| formula | symmetry | case | functional | ionization potential [eV] |
|---|---|---|---|---|
| sodium hydrosulfide (NaHS) | P2<sub>1</sub>/m, #11 | (001) slab, 11.6 Å slab | HSE06 | 5.94 |
| Zn<sub>4</sub>MgSeTe<sub>4</sub> | Imm2, #44 | (100) slab, 8.7 Å slab | PBEsol | 5.38 |